{"compound": "Ag2ZnAlF7", "space_group": "Imma", "method": "r2SCAN", "number of 4d electrons per silver atom in filled states": 10, "occupied Ag 4d band center relative to the valence band maximum [eV]": -0.90, "number of 3d electrons per zinc atom in filled states": 10, "occupied Zn 3d band center relative to the valence band maximum [eV]": -3.95, "number of 3p electrons per aluminum atom in filled states": 0.5, "occupied Al 3p band center relative to the valence band maximum [eV]": -5.45}
{"compound": "MnPd2As", "space_group": "Fm-3m, #225", "method": "r2SCAN", "number of 3d electrons per manganese atom in filled states": 5.4, "mean energy of the filled manganese 3d states measured from the Fermi level [eV]": -3.40, "number of 4d electrons per palladium atom in filled states": 9.3, "mean energy of the filled palladium 4d states measured from the Fermi level [eV]": -3.28, "number of 4s electrons per arsenic atom in filled states": 1.7, "mean energy of the filled arsenic 4s states measured from the Fermi level [eV]": -11.41}
{"compound": "TlInSiF6", "space_group": "P3m1, #156", "method": "r2SCAN", "number of 6s electrons per thallium atom in filled states": 1.9, "occupied Tl 6s band center relative to the valence band maximum [eV]": -2.50, "number of 6p electrons per thallium atom in filled states": 0.4, "occupied Tl 6p band center relative to the valence band maximum [eV]": -3.87, "number of 5s electrons per indium atom in filled states": 1.8, "occupied In 5s band center relative to the valence band maximum [eV]": -0.74}
{"compound": "C4N5S3Cl3", "space_group": "P21/m, #11", "method": "r²SCAN+rVV10", "number of 3p electrons per chlorine atom in filled states": 5.1, "occupied Cl 3p band center relative to the valence band maximum [eV]": -3.10}
{"compound": "Hf4In2BN", "space_group": "P-3m1, #164", "method": "r2SCAN", "number of 5d electrons per hafnium atom in filled states": 2.8, "mean energy of the filled hafnium 5d states measured from the Fermi level [eV]": -2.50, "number of 5s electrons per indium atom in filled states": 1.2, "mean energy of the filled indium 5s states measured from the Fermi level [eV]": -5.50, "number of 5p electrons per indium atom in filled states": 2.2, "mean energy of the filled indium 5p states measured from the Fermi level [eV]": -2.63}
{"compound": "CrCoAs2", "space_group": "Pmn21, #31", "method": "r2SCAN", "number of 4p electrons per arsenic atom in filled states": 3.7, "mean energy of the filled arsenic 4p states measured from the Fermi level [eV]": -3.84}
{"compound": "CrTiMoO6", "space_group": "P42nm, #102", "method": "r²SCAN+U", "number of 2p electrons per oxygen atom in filled states": 4.9, "occupied O 2p band center relative to the valence band maximum [eV]": -3.65}
{"compound": "ScMgCuAu", "space_group": "F-43m, #216", "method": "r2SCAN", "number of 3d electrons per scandium atom in filled states": 2.1, "mean energy of the filled scandium 3d states measured from the Fermi level [eV]": -2.12, "number of 3d electrons per copper atom in filled states": 9.8, "mean energy of the filled copper 3d states measured from the Fermi level [eV]": -3.02, "number of 5d electrons per gold atom in filled states": 9.6, "mean energy of the filled gold 5d states measured from the Fermi level [eV]": -5.30}